Simulation summary

Within r2SCAN ΔSCF, interstitial C in α-Al2O3 (R-3c) (charge +2, atom: C with 3 O at 1.42 to 1.51 Å and 1 Al at 1.98 Å, part of the defect) (remark: such values missed their lab check; metastable, as the same atoms form a lower defect; less sure, as charge may have moved towards the hole) is found to have a C 1s binding energy minus that of carbon substituting for aluminum in charge state +1 of -2.60 eV and a core-hole screening contribution to the C 1s binding-energy shift with respect to substitutional C_Al with charge +1 of 0.12 eV. A C atom (bonded to 3 H and C; one of 2 alike) of intact adsorbed tricarbonyl(2,3-dimethylbutadiene)ruthenium on O-precovered Ru(0001) (0.25 ML, hcp sites, 2×2) (coverage 0.99 per nm²) was studied in RPBE ΔSCF on r2SCAN+rVV10 geometries (remark: not checked against measurements; at best metastable, as a reacted form is lower; the hole is probably overscreened in this small cell), where its core-level C 1s binding-energy shift (relative to C bonded to 3 H and C in gaseous Ru(dmbd)(CO)3, after adding the adsorbate-free surface's work function) equals -0.81 eV. A C atom (in C2HF3O2; bonded to 3 F and C) of reacted CF3COOH (turned into C3H4F3O2 (with CH3 from the slab, on Si)) on α-cristobalite SiO2(101) with 2.4 OSiMe3 and 2.4 OH per nm² (coverage 0.61 per nm²) was studied in r2SCAN ΔSCF on r2SCAN+rVV10 geometries (remark: not checked against measurements; one of several forms of this termination; other products may be lower), where its ΔE_B(C 1s) relative to C coordinated by 3 F and one C in CF₃COOH gas equals -2.03 eV, its C 1s chemical shift in the initial-state approximation, referenced to carbon bonded to 3 F and one C in the free CF₃COOH molecule equals -1.06 eV and its ΔBE_final-state(C 1s) vs. C bonded to 3 F and C in CF₃COOH(g) equals -0.97 eV. Within PBEsol ΔSCF on r2SCAN+rVV10 geometries, a C atom (bonded to H, 2 C and Mg; one of 6 alike) of intact adsorbed MgCp2 on amorphous HfO₂ with a surface OH density of 6.7 nm⁻² (coverage 0.84 per nm²) (remark: not checked against measurements; one small patch, and a learned potential made the glass; partly dissociated, with a bond stretched by over 18%) is found to have a C 1s CLS (zero at C attached to H, 2 C and Mg in gas-phase Mg(Cp)2) of -1.98 eV.